Simulation summary

Compound	Space group	Theory	Result
VOF	Cmmm	r2SCAN+U	maximum magnetic moment on an individual atom 1.46 μ_B; μ_0M_s 0.00 T; ferromagnetic stabilization energy relative to the lowest competing magnetic order -210 meV per magnetic atom
NiSe	P4/nmm, #129	r2SCAN+rVV10	maximum magnetic moment on an individual atom 0.73 μ_B; μ_0M_s 0.00 T; abs(P(EF)) 0.00 %; ferromagnetic stabilization energy relative to the lowest competing magnetic order -19.2 meV per magnetic atom